First-principles data

According to r²SCAN, a substrate-free layer, 1.32 nm thick, parallel to the (100) plane of N1 Ta1 (Fm-3m) (number of atomic layers: 6, T: 300 K, transport axis: [001]) (remark: not checked against measurements) has a conductance per unit width in the ballistic limit of 16.6 G₀/nm, a ballistic conductance per unit cross-sectional area of 0.973 ×10¹⁵ S/m², a ballistic conductance per area normalized to the bulk value of 0.655 and a conductivity ratio σ/σ_bulk assuming equal, constant relaxation times of 0.529.